{"compound": "SiO2 on Si(001)", "system": "Si dangling bond (backed by three Si, a model of the Pb1 centre) near the interface, 0.7 Å into the Si from interface 2", "method": "r²SCAN", "remark": "one site in one model; shallow levels aren't counted", "stable defect charge at EF − EV = 0, with EV that of Si [e]": 0.00, "most stable charge state for a Fermi level at the Si conduction-band edge [e]": -1}